First-principles data

Calculations on monoclinic Ti3ZrHf2N6 (space group C2/m) (at 9 GPa) with DFT (PBEsol) yield a density of states within about 0.4 eV of the Fermi level of 0.365 states/eV per atom.

Calculations on RhB (space group I4/mmm) with DFT (r2SCAN) yield a density of states within about 0.4 eV of the Fermi level of 0.390 states/eV per atom and a highest zone-centre vibration of the computed cell of 693.8 cm⁻¹.

Calculations on PdZn5 (space group P2/m) with DFT (r2SCAN) yield a density of states within about 0.4 eV of the Fermi level of 0.232 states/eV per atom.

With DFT (PBEsol), we obtain for orthorhombic PtPdEu2Ge6 (space group Amm2) a density of states within about 0.4 eV of the Fermi level of 1.203 states/eV per atom, a spin polarisation near the Fermi level of 73.94 % and a largest spin moment on one atom of 6.759 μB.

With DFT (PBEsol), we obtain for monoclinic GaMg2Si (space group C2) a density of states within about 0.4 eV of the Fermi level of 0.232 states/eV per atom.

Calculations on monoclinic Bi3Sc3Cd3SeS2 (space group Cm) with DFT (PBEsol) yield a density of states within about 0.4 eV of the Fermi level of 0.454 states/eV per atom.

Calculations on LiPd2Ni9 (space group P-3m1) (on the lattice of LiPd2Cu9) with DFT (r2SCAN) yield a density of states within about 0.4 eV of the Fermi level of 0.868 states/eV per atom, a spin polarisation near the Fermi level of -66.42 % and a largest spin moment on one atom of 0.843 μB.

With DFT (r2SCAN), we obtain for Mg6Hf2ZrIn3 (space group C2/m) a density of states within about 0.4 eV of the Fermi level of 0.414 states/eV per atom, a highest zone-centre vibration of the computed cell of 293.0 cm⁻¹ and an energy of mixing from Mg2HfIn and Mg2ZrIn in the P4/mmm structure of -0.144 meV/atom.

With DFT (LDA), we obtain for orthorhombic In2WAsO8 (space group Cmmm) (in the WIn2SbO8 lattice) a density of states within about 0.4 eV of the Fermi level of 0.107 states/eV per atom.

With DFT (r2SCAN), we obtain for Ru2Rh4In5Ga (space group I4mm) (+2% uniaxial strain along [110]) a density of states within about 0.4 eV of the Fermi level of 0.385 states/eV per atom, an energy relative to the unstrained cell of 2.964 meV/atom and a uniaxial stress, positive in tension of 2.961 GPa.

Calculations on NiCuAg2 (space group C2/m) with DFT (LDA) yield a density of states within about 0.4 eV of the Fermi level of 0.691 states/eV per atom and a largest spin moment on one atom of 0.000 μB.

Calculations on Hf3ZrTa4N4 (space group I4mm) with BEEF-vdW yield a density of states within about 0.4 eV of the Fermi level of 0.480 states/eV per atom and an energy of mixing from ZrTaN and HfTaN in the P4/nmm structure of 1.274 meV/atom.

With DFT (r2SCAN), we obtain for SnGe7C4 (space group P3m1) a density of states within about 0.4 eV of the Fermi level of 0.136 states/eV per atom.

With MS2, we obtain for tetragonal AuAgPt2Zr8 (space group I4/mmm) a density of states within about 0.4 eV of the Fermi level of 0.630 states/eV per atom.

Calculations on Sn2GeSi9 (space group P3m1) with r2SCAN+rVV10 yield a density of states within about 0.4 eV of the Fermi level of 0.101 states/eV per atom.

With WC, we obtain for trigonal Au2AgPd9 (space group P-3m1) a density of states within about 0.4 eV of the Fermi level of 1.268 states/eV per atom.

Calculations on orthorhombic GaIn2Co3Sc6 (space group Cmmm) with DFT (LDA) yield a density of states within about 0.4 eV of the Fermi level of 0.608 states/eV per atom, a spin polarisation near the Fermi level of 0.49 % and a largest spin moment on one atom of 0.748 μB.

Calculations on cubic SnAlSc6C2 (space group Fm-3m) with hybrid DFT (HSE06) yield a density of states within about 0.4 eV of the Fermi level of 0.270 states/eV per atom.

Calculations on cubic SnInPt (space group F-43m) with LAK (remark: doubtful) yield a density of states within about 0.4 eV of the Fermi level of 0.366 states/eV per atom.

With HSE06+D3(BJ), we obtain for trigonal W2Ta2S7Se (space group P3m1) a density of states within about 0.4 eV of the Fermi level of 0.276 states/eV per atom.

Calculations on tetragonal Ge2Nb4GaSiSb4 (space group I-42m) with DFT (r2SCAN) yield a density of states within about 0.4 eV of the Fermi level of 0.257 states/eV per atom, a highest zone-centre vibration of the computed cell of 315.9 cm⁻¹ and an energy of mixing from GeNb2SiSb2 and GeNb2GaSb2 in the P-4m2 structure of -9.287 meV/atom.

Calculations on triclinic AlSn3Ca2 (space group P1) with optB88-vdW yield a density of states within about 0.4 eV of the Fermi level of 0.470 states/eV per atom.

Calculations on tetragonal W3Ta2HfC6 (space group P4/mmm) with optPBE-vdW yield a density of states within about 0.4 eV of the Fermi level of 0.409 states/eV per atom.

With DFT (r2SCAN), we obtain for Ti3V3C2N4 (space group P3m1) a density of states within about 0.4 eV of the Fermi level of 0.464 states/eV per atom.

Calculations on AgBiS (space group Pnma) (on the lattice of AgSbS) with SCAN+rVV10 yield a density of states within about 0.4 eV of the Fermi level of 0.097 states/eV per atom.

Calculations on cubic NbN (niobium nitride) (space group Fm-3m) with HSE12s yield a density of states within about 0.4 eV of the Fermi level of 0.353 states/eV per atom and a highest zone-centre vibration of the computed cell of 508.3 cm⁻¹.

Calculations on tetragonal Ni3CuMo2Ti6 (space group I4mm) with MS-B86bl yield a density of states within about 0.4 eV of the Fermi level of 1.052 states/eV per atom.

Calculations on HfGeSe4 (space group I41/a) (-1.2% uniaxial strain along [100]) with SCAN+rVV10 yield a density of states within about 0.4 eV of the Fermi level of 0.231 states/eV per atom.

Calculations on orthorhombic MoCr2V2 (space group Amm2) with DFT (r2SCAN) yield a density of states within about 0.4 eV of the Fermi level of 0.726 states/eV per atom, a highest zone-centre vibration of the computed cell of 322.6 cm⁻¹ and an energy of mixing from V2Cr3 and V2Mo3 in the I4/mmm structure of 36.47 meV/atom.

Calculations on monoclinic Y6Si3Te2S (space group C2/m) with hybrid DFT (HSE06) yield a density of states within about 0.4 eV of the Fermi level of 0.204 states/eV per atom, a highest zone-centre vibration of the computed cell of 273.3 cm⁻¹ and an energy of mixing from Y2SiTe and Y2SiS in the P4/mmm structure of 4.379 meV/atom.

With r2SCAN+D3(BJ), we obtain for trigonal Re4S5Se3 (space group P3m1) (in the W4S5Se3 lattice) (remark: doubtful: the cell isn't fully relaxed) a density of states within about 0.4 eV of the Fermi level of 0.680 states/eV per atom, a spin polarisation near the Fermi level of 40.06 % and a largest spin moment on one atom of 0.648 μB.

With N12, we obtain for monoclinic TaLuSe4 (space group C2/c) a density of states within about 0.4 eV of the Fermi level of 0.101 states/eV per atom.